| Crystal | Symmetry | Case | Method | Remark | Result | measured |
|---|---|---|---|---|---|---|
| FePt2Ni | P4/mmm | -0.5% biaxial strain in the (001) plane | r2SCAN meta-GGA | - | softest optical mode frequency at q = 0 (negative if unstable) 101.5 cm-1 | - |
| AlGa₂PSb₂ | I4̄m2 | on the lattice of Ga2AlAsSb2 | GGA-PBEsol | - | mean nearest-neighbor separation 2.734 angstrom; average nearest-neighbor distance at the 6-coordinate P site 2.787 angstrom | - |
| hcp Ag | P6₃/mmc | - | GFN1-xTB (tight binding) | without LO-TO splitting | highest optical phonon frequency at Γ 160 cm-1 | - |
| Ga₄CdZnO₈ | F4̄3m | - | PET-OMat-S (machine-learned potential) | - | polycrystalline transverse sound velocity 3.183 km s⁻¹; elastic Debye temperature θD 471.5 K | - |
| GaIn₂TeSe₂ | P3m1 | +0.8% uniaxial strain along [11-20] | r²SCAN+SOC | - | calculated lowest direct bandgap 0.226 eV | - |
| Be₄Na₄AsP₃ | I4mm | at 6 GPa | WC | - | calculated E_gap 1.47 eV | - |
| In4SSe3Te2 | R3m | on the lattice of Sb4SSe3Te2 | rVV10 | without LO-TO splitting | highest optical phonon frequency at Γ 209 cm-1 | - |
| Si₂CGe | Pmm2 | - | GFN1-xTB (tight binding) | - | density of states N(E) averaged over approximately EF ± 0.2 eV 0.118 states/eV per atom | - |
| NbCs₂OF₅ | I4mm | - | vdW-DF-cx | - | volume per atom 21.0 Å^3/atom | - |
| ZnNiLa₂C | P4/mmm | - | HSE06 hybrid DFT | - | shear modulus (VRH average) 34.05 GPa; Hill Young's modulus EH 89.77 GPa; elastic modulus C11 145.2 GPa; elastic modulus C12 34.83 GPa; elastic modulus C13 46.21 GPa; elastic modulus C33 210.6 GPa | - |
| PtCoSi₄ | P4/mmm | at 9 GPa | HISS+SOC | - | calculated E_gap 0.00 eV | - |
| InGa3As4 | Pm | on the lattice of InGa3P4 | revPBE0 | - | calculated E_gap 2.13 eV | In0.25Ga0.75As (alloy, F-43m): band gap 1.18 eV (film, strained on GaAs, optical measurement) |
| PNO | Cc | +1.5% biaxial strain in the (001) plane | GGA-PBEsol | without LO-TO splitting | highest optical phonon frequency at Γ 1286 cm-1 | - |
| Ga₂MgSe₄ | P4̄2m | - | PET-OMAD-S+D3(BJ) (machine-learned potential) | - | enthalpy of formation -0.71 eV/atom | - |
| LiBSiS₄ | I4̄ | - | PET-OMAD-S (machine-learned potential) | - | shear modulus (VRH average) 22.20 GPa; Hill Young's modulus EH 57.31 GPa; elastic modulus C11 77.48 GPa; elastic modulus C12 16.19 GPa; elastic modulus C13 40.48 GPa; elastic modulus C33 63.35 GPa | - |
| PtHfZr | P4/nmm | - | PET-OMat-S (machine-learned potential) | - | enthalpy of formation -0.74 eV/atom | - |